DFT results

A neutral Pd vacancy in PtPdNi2 (space group Cm) (36-atom cell, from the pure elements) was studied in r²SCAN+rVV10 (remark: doubtful: it includes the strain energy of another functional's geometry), where its formation energy equals 1.74 eV.
Within GGA-PBEsol, Si$_{Pt}$ in L12 Fe$_3$Pt (1 in 8) is found to have a density of states within about 0.4 eV of the Fermi level of 1.250 states/eV per atom, a spin polarisation near the Fermi level of -18.63 % and a largest spin moment on one atom of 2.563 μB.
The (11$\bar{2}$0) facet of PtAuAg$_2$ (space group P$\bar{6}$m2) (7.0 Å film) was studied in r²SCAN, where its density of states within about 0.2 eV of the Fermi level equals 0.352 states/eV per atom.
Within GGA-PBEsol, Li$_{Mn}$ in MnAlF$_5$ (space group Cmcm) (1 in 6) is found to have a net spin moment of the cell of 24 μB and a largest spin moment on one atom of 4.149 μB.
Within PET-OMAD-S (machine-learned potential), V$_{Sn}^{0}$ (6-fold site) in AgTlSn$_2$Cl$_6$ (space group P1) (30-atom cell, from the pure elements) is found to have a formation energy of 1.57 eV.
Within MS2, an isolated sheet of 1T-HfS$_2$ (2 layers) is found to have an ionization energy of 6.66 eV.
Within r²SCAN+D3(BJ)-ATM, a neutral Cu-on-Pd antisite (next to 6 Cu and 6 Pd) in Pd5Cu4 (space group I4/mmm) (27-atom cell, Cu-rich) is found to have a formation energy of -0.23 eV.
Ag$_4$Cu$_3$ (space group I4mm) was studied in HISS, where its density of states within about 0.2 eV of the Fermi level equals 0.224 states/eV per atom.
Y$_2$CoNiSn (space group Pm) was studied in PET-OMat-S (machine-learned potential), where its volume equals 20.3 Å³ per atom.
Within r²SCAN, Mo$_{Ta}$ in TiTaIr$_2$ (space group P4/mmm) (1 in 8) is found to have a density of states within about 0.4 eV of the Fermi level of 0.586 states/eV per atom.
MnCuFeGe$_3$ (space group Imma) was studied in DFT-LDA, where its calculated band gap equals 0.00 eV.
Within PBEsol+DMFT, an isolated sheet of TiTe (space group P4/nmm) (2 layers) is found to have a largest lasting moment of a d shell in the paramagnet of 0.201 μB, a largest instantaneous moment of a d shell of 1.652 μB and a mass enhancement of the quasiparticles of 1.236.
La$_6$CO$_5$ (space group C2/m) was studied in GGA-PBEsol (remark: without LO-TO splitting), where its highest zone-center phonon equals 390 cm⁻¹.
Within PET-OMat-S (machine-learned potential), Zr3VNi8Ga4 (space group Pm-3m) is found to have a volume of 13.7 Å³ per atom.
Within LC-ωPBE, Sb$_{In}^{0}$ (site 4 of 6) in ordered In$_{0.75}$Al$_{0.25}$P$_{0.875}$Sb$_{0.125}$ (space group R3m) (48-atom cell) is found to have a calculated widest gap near the Fermi level of 4.427 eV and a calculated gap between filled and empty levels of 4.427 eV.
Within GGA-PBEsol, Fr$_2$NaFeCl$_6$ (space group Fm$\bar{3}$m) is found to have a formation energy of -1.52 eV per atom.
In2Ga3As3Sb2 (space group Cm) was studied in r²SCAN, where its shortest distance between two atoms equals 2.461 Å.
HfTiPt$_9$In (space group I4/mmm) was studied in r²SCAN, where its calculated band gap equals 0.00 eV.
Within r²SCAN, Zn$_{Cr}^{0}$ in Cr$_4$AgZnS$_8$ (space group I$\bar{4}$m2) (28-atom cell, from the pure elements) (remark: doubtful: it includes the strain energy of another functional's geometry) is found to have a formation energy of 2.06 eV.
SrPb$_4$Se$_5$ (space group Immm) was studied in GGA-PBEsol, where its volume equals 28.7 Å³ per atom.
Ga substituting for As in Ti2As (space group Pnma) (1 in 8) was studied in GGA-PBEsol, where its substitution energy equals 1.82 eV.
V$_{In}^{0}$ (next to 3 In and 6 Ni) in RhNi$_5$In$_3$Sn$_3$ (space group Pmm2) (24-atom cell) was studied in HISS, where its density of states within about 0.4 eV of the Fermi level equals 0.368 states/eV per atom.
Within GGA-PBEsol, Co$_3$Ga$_2$Al$_2$ (space group R$\bar{3}$m) is found to have an elastic constant C33 of 303.5 GPa, an elastic constant C44 of 52.77 GPa, a Poisson's ratio (Hill average) of 0.297, a longitudinal speed of sound in a polycrystal of 6.135 km/s, a transverse speed of sound in a polycrystal of 3.298 km/s and an elastic Debye temperature of 470.9 K.
V substituting for Sn (6-fold site) in Pt2Sn3 (space group P63/mmc) (5.56% V) was studied in GGA-PBEsol, where its density of states within about 0.4 eV of the Fermi level equals 0.395 states/eV per atom, its spin polarisation near the Fermi level equals 14.86 %, its net spin moment of the cell equals 2.05 μB and its largest spin moment on one atom equals 2.138 μB.